First-principles data

When SrZrGeO5 (C2/c) is calculated with HSE, the computed largest eigenvalue gap in the neighborhood of the Fermi level is 5.499 eV and the computed E_LUMO − E_HOMO is 5.499 eV.

When a neutral S vacancy defect in rubidium manganese sulfide Rb2Mn3S4 (Ibam) (36-atom cell) is calculated with r²SCAN (remark: not the ground state), the computed largest eigenvalue gap in the neighborhood of the Fermi level is 0.825 eV and the computed E_LUMO − E_HOMO is 0.825 eV.

When HgO (Pnma) is measured, the band gap is 2.19 eV (photoconductivity). When montroydite (HgO) (Pnma) is calculated with M08-HX, the computed largest eigenvalue gap in the neighborhood of the Fermi level is 5.203 eV and the computed E_LUMO − E_HOMO is 5.203 eV.

We ran RS-DDH on an As dopant on a S site (next to 3 Ba, 1 Ca and 2 Sr) in barium strontium calcium sulfide Ba2SrCaS4 (P2/m) (1 in 16) (remark: doubtful: the run may have ended in a false, metastable or unconverged electronic or spin state) and found that its computed largest eigenvalue gap in the neighborhood of the Fermi level is 1.858 eV and its computed E_LUMO − E_HOMO is 0.000 eV.

We ran TM on a Ta dopant on a Mo site in strontium molybdenum oxide Sr2MoO5 (C2/m) (1 in 4) and found that its computed largest eigenvalue gap in the neighborhood of the Fermi level is 2.861 eV and its computed E_LUMO − E_HOMO is 0.000 eV.

We ran HSE on K2Pb2Ge2O7 (P-3) and found that its computed largest eigenvalue gap in the neighborhood of the Fermi level is 4.229 eV and its computed E_LUMO − E_HOMO is 4.229 eV.

We ran HSE on a neutral Ca vacancy in Ba2Ca2As2O (I4/mmm) (35-atom cell) and found that its computed largest eigenvalue gap in the neighborhood of the Fermi level is 1.165 eV and its computed E_LUMO − E_HOMO is 0.000 eV.

When neutral interstitial Tc in cobalt technetium chloride CoTcCl6 (P-31m) (24-atom cell) is calculated with HSE, the computed largest eigenvalue gap in the neighborhood of the Fermi level is 1.107 eV, the computed E_LUMO − E_HOMO is 1.107 eV, the total spin magnetic moment of the cell is 11 μ_B and the maximum local spin moment is 2.616 μ_B.

When a Se dopant on a Te site (next to 2 Hg and 2 Zn) in cadmium mercury zinc telluride CdHgZn2Te4 (P-4m2) (6.25% Se) is calculated with HSE, the computed largest eigenvalue gap in the neighborhood of the Fermi level is 1.224 eV and the computed E_LUMO − E_HOMO is 1.224 eV.

When neutral antisite Sr on the Mn sublattice in Sr2MnS2F2 (P-4m2) (28-atom cell) is calculated with HSE, the computed largest eigenvalue gap in the neighborhood of the Fermi level is 3.780 eV, the computed E_LUMO − E_HOMO is 3.780 eV, the total spin magnetic moment of the cell is 5 μ_B and the maximum local spin moment is 4.272 μ_B.

When MgPb2S2Se (I4/mmm) is calculated with r²SCAN, the computed largest eigenvalue gap in the neighborhood of the Fermi level is 1.398 eV and the computed E_LUMO − E_HOMO is 1.398 eV.

In the lab, undoped YCuO2 (phase not stated) shows an optical gap of 3.5 eV. We ran DD-r2SCANH on a Co dopant on a Cu site in 2H-YCuO2 (1 in 8) and found that its computed largest eigenvalue gap in the neighborhood of the Fermi level is 3.476 eV, its computed E_LUMO − E_HOMO is 3.476 eV, its total spin magnetic moment of the cell is 2 μ_B and its maximum local spin moment is 2.026 μ_B.

When K substituting for Ca (site 1 of 2) in Ca2RuAgO6 (R3) (1 in 14) is calculated with HSE, the computed largest eigenvalue gap in the neighborhood of the Fermi level is 0.757 eV, the total spin magnetic moment of the cell is 6 μ_B and the maximum local spin moment is 1.641 μ_B.

When neutral antisite Te on the Se sublattice in a sheet of ZrSeTe (48-atom cell) is calculated with HSE12, the computed largest eigenvalue gap in the neighborhood of the Fermi level is 0.596 eV and the computed E_LUMO − E_HOMO is 0.596 eV.

We ran r2SCAN+D3(BJ) on a neutral Ti vacancy defect in strontium magnesium titanium oxide SrMg2Ti2O7 (Imm2) (24-atom cell) and found that its computed largest eigenvalue gap in the neighborhood of the Fermi level is 1.609 eV and its computed E_LUMO − E_HOMO is 0.000 eV.

When a neutral Cl vacancy (next to 1 Mg and 2 Mn) in MgMn2Cl6 (C2/m) (36-atom cell) is calculated with HSE (remark: not the ground state), the computed largest eigenvalue gap in the neighborhood of the Fermi level is 4.114 eV, the computed E_LUMO − E_HOMO is 0.237 eV, the total spin magnetic moment of the cell is 39 μ_B and the maximum local spin moment is 4.582 μ_B.

We ran HISS on a neutral Mg interstitial in MgHgZnS3 (P3m1) (48-atom cell) and found that its computed largest eigenvalue gap in the neighborhood of the Fermi level is 0.968 eV and its computed E_LUMO − E_HOMO is 0.968 eV.

When a Ge dopant on an As site (site 2 of 4) in gallium aluminum arsenide Ga6AlAs7 (Imm2) (1 in 14) is calculated with HSE, the computed largest eigenvalue gap in the neighborhood of the Fermi level is 0.907 eV and the computed E_LUMO − E_HOMO is 0.000 eV.

We ran HSE on the cesium potassium palladium hydride CsKPdH4 (I-4m2) and found that its computed largest eigenvalue gap in the neighborhood of the Fermi level is 3.682 eV and its computed E_LUMO − E_HOMO is 3.682 eV.

When N substituting for O in SrB2MnO6 (R-3) (1 in 24) is calculated with WC (remark: doubtful), the computed largest eigenvalue gap in the neighborhood of the Fermi level is 0.813 eV and the computed E_LUMO − E_HOMO is 0.813 eV.

We ran SCAN0 on neutral antisite Bi on the Sb sublattice (site 1 of 5) in BiSb5Te9 (P3m1) (45-atom cell) and found that its computed largest eigenvalue gap in the neighborhood of the Fermi level is 1.034 eV and its computed E_LUMO − E_HOMO is 1.034 eV.

When a Sb dopant on a Se site (site 3 of 3) in W2Se3Te (P-6m2) (1 in 18) is calculated with HSE06+D3(BJ), the computed largest eigenvalue gap in the neighborhood of the Fermi level is 0.856 eV and the computed E_LUMO − E_HOMO is 0.000 eV.

When the gallium aluminum nitride Ga3Al4N7 (Cm) is calculated with HSE, the computed largest eigenvalue gap in the neighborhood of the Fermi level is 4.263 eV and the computed E_LUMO − E_HOMO is 4.263 eV.

In the lab, AgInS2 (I-42d) shows a band gap of 1.9 eV (chalcopyrite, direct, at unspecified low temperature, electroreflectance). When tetragonal AgInS2 is calculated with DSH, the computed largest eigenvalue gap in the neighborhood of the Fermi level is 2.036 eV and the computed E_LUMO − E_HOMO is 2.036 eV.